First-principles data

Q: What does rev-vdW-DF2 give for MoOF4 adsorbed on Mo(321) (remark: some starts fell apart, so it may be short-lived)?
A: The zero-point energy change on adsorption (ΔZPE) is -0.02 eV, the adsorbate net charge from Bader charge analysis is -2.15 e, the adsorption-induced work function change at a coverage of one adsorbate per 1.11 nm² is 0.88 eV and the wavenumber of the stiffest harmonic adsorbate mode is 585 cm⁻¹.

Q: What does HSE06 ΔSCF on r2SCAN+rVV10 geometries give for a C atom (in C5H9N2, which has no bond to the surface; bonded to H, C and N; one of 2 alike) of reacted 1,3-dimethylimidazol-2-ylidene (turned into C5H9N2 (with H from the slab, with no bond to the surface)) on (101) surface of α-cristobalite SiO2 with a single-silanol density of 4.9 nm⁻² (coverage 0.61 × 10¹⁴ cm⁻²) (remark: its lab check passed, but had no case like this; other products may be lower)?
A: The binding energy Eb of the carbon 1s level with respect to the vacuum level of the surface without adsorbates (calibrated to one measured line) is 292.26 eV.

Q: What does ωB97M-V/C-PCM//B3LYP-D4 give for the aqueous cleavage of the Sn-O bond of Sn(OH)3-OGa(OH)2(H2O) (a cluster model of an oxide of In, Ga, Zn or Sn, such as IGZO or ITO) by acid hydrolysis with H3O⁺ (with 3 extra water molecules treated explicitly, 1 mol L⁻¹ etchant, via hydrolysis) (remark: this method missed its lab check; the metal has fewer neighbors than in many solids, so may react far more easily than its film; the metal may hold too few waters; ωB97M-V's barriers on metals are below measured ones; forms with a further bridge, which can be much lower, were left out)?
A: The free energy of activation ΔG_act (25 °C, max. rise from reactants or any prior minimum) is 43.7 kJ mol⁻¹ and the log10 of the pseudo-first-order Eyring rate constant per bond in s⁻¹ at 25 °C and 1 mol/L etchant is 5.1.

Task: estimate the HSE06 on r2SCAN geometries result for an O atom (bonded to 2 In and 2 Zn; 2.81 Å from the defect) at an O vacancy holding one H (charge -1; as H on metal; the missing O was bonded to 1 Ga and 2 Zn; nearest metals Ga at 1.8 Å, Zn at 2.1 Å, Zn at 2.6 Å, In at 2.9 Å and Ga at 3.1 Å) in amorphous InGaZnO4 of low density (5.53 g/cm³) (remark: such values missed their lab check; a learned potential made the glass; the structure isn't a minimum in HSE06; it may ionize in a larger cell; metals trap two of the electrons, and in HSE06 such forms are almost never as stable as charge +1; includes a lasting rearrangement of the glass).
Answer: C_Q(¹⁷O) -2.12 MHz

Task: estimate the r2SCAN+rVV10 result for tetragonal (P42/nmc) ZrO2 co-doped with La on 6.25% and Y on 6.25% of the cation sites, with compensating vacancies on 3.12% of the O sites (fully relaxed, single Zr28La2Y2O62 SQS).
Answer: V per cation 34.28 Å^3

Task: estimate the r2SCAN on an unrelaxed geometry taken from a crystal result for gaseous Ti(C14H25N2)2(NMe2)2 (C14H25N2 has SMILES CC(=NC1CCCCC1)[N-]C1CCCCC1) (from the crystal with space group P21, 2 formula units per primitive cell).
Answer: energy of the S = 1 state relative to the S = 0 state 196 kJ/mol

Task: estimate the harmonic transition-state theory on RPBE//rev-vdW-DF2 result for the reaction Ta((CH3)3CNH)(NH3)* → Ta((CH3)3CN)(NH3)* + H* on N-terminated ε-TaN(10-11) (remark: the barrier may be too low, as DFT didn't follow the whole path).
Answer: base-10 logarithm of the forward reaction rate constant in s⁻¹ at 200 °C 10.8, base-10 logarithm of the forward reaction rate constant in s⁻¹ at 300 °C 11.3, base-10 logarithm of the forward reaction rate constant in s⁻¹ at 400 °C 11.6 and log10 of the backward rate constant in site⁻¹ s⁻¹ at 300 °C and unit coverages 3.7

Task: estimate the ωB97M(2)//PBE0-D3(BJ) result for the gas-phase reaction SnMe4 + HF → SnMe3F + CH4 (remark: not checked against measurements; the barrier from the reactants' complex may be much higher).
Answer: one-step activation enthalpy at 298 K relative to the separated reactants 90.3 kJ mol⁻¹

Task: estimate the B2GP-PLYP-D3(BJ)//ωB97X-D3(BJ) result for gaseous FeF(CO)2⁻ (triplet, anion of: dicarbonylfluoroiron) (remark: the singlet is spin-contaminated, so the true gap may differ much).
Answer: Eel(S = 0) − Eel(S = 1) 0.66 eV

Task: estimate the rev-vdW-DF2 with HSE06 band edges result for a Sn atom occupying a Hf lattice site in monoclinic HfO2 (atoms exchanged with reservoirs of the pure elements) (remark: not checked against measurements).
Answer: ΔHf (EF = E_VBM + Eg/2) 6.10 eV and thermodynamically stable charge state at EF = E_VBM + Eg/2 0.00 e

Q: What does ωB97M(2)//PBE0-D3(BJ) give for the gas-phase reaction Cu(NEt2) → Cu(NHEt) + C2H4 (remark: not checked against measurements; the program warned about an electronic state)?
A: The HTS − H_reactants at 298 K, single step is 233.3 kJ mol⁻¹.

Task: estimate the r2SCAN on r2SCAN+rVV10 geometries result for the reaction Si-Si + NH3 → Si-NH2 + H-Si of one molecule with one Si-Si bond in amorphous H12Si108 (a-Si:H, 10 at.% H) (at one 2.45 Å bond picked for a low product, with the attacked Si bonded to 1 H and 3 Si, and the leaving Si to 4 Si at angles of 109°, 119° and 122° to the bond) (remark: barely checked against measurements; a learned potential made the glass; some cells of the glass have a lower form; probably about 0.2 eV too low, to judge by coupled cluster on molecules; the highest of 2 saddles; the energy may include a settling of the glass).
Answer: transition-state energy relative to the gas-phase molecule and pristine glass 0.48 eV

Q: What does r2SCAN meta-GGA give for an O vacancy with added F near the interface of amorphous Al2O3 on amorphous In3GaZn2O8 (0.4 Å into the amorphous Al2O3 from interface 1) (remark: one site in one model; shallow levels aren't counted)?
A: The stable defect charge from VBM to CBM of amorphous In3GaZn2O8 is 1 e.

Q: What does PBEsol on r2SCAN+rVV10 geometries give for rock-salt MgO with 4 Be for Mg in 16 formula units (one quasi-random cell, (001) film clamped to the lattice of TiN, space group P1, pseudocubic axes a ≤ b) (remark: not checked against measurements)?
A: The avg. O Born effective charge (BEC, aa component) is -1.95 e, the bb component of the Born effective charge tensor averaged over O sites is -1.95 e and the average c-axis Born charge of oxygen is -1.94 e.

Q: What does transition-state theory on ωB97M-V//r2SCAN+rVV10 give for the reaction Ru(tmm)(CO)3 → Ru(tmm)(CO)2* + CO (Ru(tmm)(CO)3 = tricarbonyl(trimethylenemethane)ruthenium) on amorphous Si2N2O with surface coverages of 1.7 nm⁻² for NH2, 3.4 nm⁻² for OH and 3.4 nm⁻² for NH (surface cell area 1.18 nm², p = 10 Pa) (remark: r2SCAN+rVV10 missed its lab check on sticking probabilities; its edge-sharing tetrahedra may be unusually reactive; one patch of a glass that a learned potential made; the slab has a lower form; with estimated vibrations)?
A: The Arrhenius activation energy Ea with the adsorbed state as initial state, T = 250 °C is 1.64 eV, the log10 of the rate constant from the adsorbed state in s⁻¹ at 250 °C is -2.4, the log10(k_−1/s⁻¹) for the reverse step at 250 °C is 7.3 and the base-10 logarithm of the reactive sticking coefficient, 250 °C is -13.2.

Q: What does r2SCAN-D4//ωB97X-D3(BJ) give for the dissociation of FeS2 into FeS and S in the gas phase (remark: not checked against measurements; a ground state's spin is unsure)?
A: The BDE at 0 K is 2.99 eV.